According to LDA on PBEsol geometries, disorder due to antisite defects in dicobalt silicide (Co$_2$Si) [Pnma] (long-range order parameter 0.51, where 1 is ordered and 0 random, begun with parallel moments) (remark: any ferromagnetism of this host is weak, and may not be real; a cell changed shape, which a film might not allow) has a mean absolute local magnetic moment of 0.27 Bohr magnetons and a max. abs. site magnetic moment of 1.40 Bohr magnetons. According to r2SCAN on PBEsol geometries, random substitution of aluminum by nickel in trinickel aluminide (Ni$_3$Al) [Pm$\bar{3}$m] (5.8 per 100 lattice sites, or 23% of the Al sites, begun with parallel moments) (remark: any ferromagnetism of this host is weak, and may not be real; this functional tends to overestimate metals' moments) has a mean absolute local magnetic moment of 0.37 Bohr magnetons and a max. abs. site magnetic moment of 0.89 Bohr magnetons.